Calculated properties

Calculations on VSSe [#8] with HSE06+D3(BJ) yield a magnetic moment per atom of 0.33 μB/atom.

Calculations on Na3PuO4 [Fmmm] (+3.6% biaxial strain in the (001) plane, other dimensions held) with HSE yield a magnetic moment per atom of 0.38 μB/atom.